Computed values

According to r2SCAN, an In atom (with a share of the trapped electrons; neighbours O at 2.11, 2.18, 2.18 and 2.46 Å; nearest metal In at 2.84 Å; 4.25 Å from the defect) at interstitial H (charge -1; as a hydroxyl; nearest metals Zn at 2.4 Å, Zn at 2.5 Å, In at 2.6 Å, Zn at 3.0 Å and Ga at 3.4 Å) in InGaZnO4 in the amorphous state (remark: not checked against measurements; a learned potential made the glass; metals trap two of the electrons, and in HSE06 such forms are almost never as stable as charge +1; without the cell's charged background, about 0.2 eV higher per unit of positive charge; with the core hole its sign may differ) has an initial-state In 1s binding-energy shift (relative to its element's mean in the defect-free film) of 0.12 eV and an initial-state In 1s binding-energy shift (relative to the same atom without the defect) of 0.08 eV.